First-principles data

With r2SCAN+D3(BJ), we obtain for C2H5N7O4 (space group P21/c) (at 1.5 GPa) a longest N–neighbour distance in the first coordination sphere of 1.395 Å and a (V − V0)/V0 of -5.988 %.
Calculations on InB3NP3 (space group Pm) (at 9 GPa) with r²SCAN yield a longest N–neighbour distance in the first coordination sphere of 1.500 Å and a (V − V0)/V0 of -7.895 %.
Calculations on C6H10INO2 (space group P-1) (at 4 GPa) with r2SCAN+D3(BJ) yield a longest N–neighbour distance in the first coordination sphere of 1.023 Å and a (V − V0)/V0 of -16.97 %.
With HSE06+D3, we obtain for C2N4O4Te3 (space group C2/c) (ε_[100] = +1%, uniaxial) a longest N–neighbour distance in the first coordination sphere of 1.897 Å.
Calculations on Ga2BN3 (space group Imm2) (at 2.5 GPa) with r²SCAN yield a longest N–neighbour distance in the first coordination sphere of 1.934 Å and a (V − V0)/V0 of -1.033 %.
With r²SCAN, we obtain for ZrGeSiN4 (space group Imma) a longest N–neighbour distance in the first coordination sphere of 2.186 Å.
Calculations on C2N2 (cyanogen) (space group Pbca) (-2% (001) biaxial strain) with HSE06+D3 yield a longest N–neighbour distance in the first coordination sphere of 1.153 Å.
Calculations on C5H3ClN2O2 (space group P1) (at 2 GPa) with r2SCAN+D3(BJ) yield a longest N–neighbour distance in the first coordination sphere of 1.328 Å and a (V − V0)/V0 of -9.842 %.
With r2SCAN+D3(BJ), we obtain for C4H3BrN2 (space group P21/c) (at 6 GPa) a longest N–neighbour distance in the first coordination sphere of 1.331 Å and a (V − V0)/V0 of -20.65 %.
Calculations on Sr5N2Se2 (space group C2/m) (at 4 GPa) with HSE06 yield a longest N–neighbour distance in the first coordination sphere of 2.754 Å and a (V − V0)/V0 of -7.298 %.
With r2SCAN+D3(BJ), we obtain for C7H3ClN2O2 (space group P-1) (at 1.5 GPa) a longest N–neighbour distance in the first coordination sphere of 1.223 Å and a (V − V0)/V0 of -9.118 %.
With r2SCAN+D3(BJ), we obtain for C4H5N3Se (space group P-1) (at 4.5 GPa) a longest N–neighbour distance in the first coordination sphere of 1.317 Å and a (V − V0)/V0 of -17.58 %.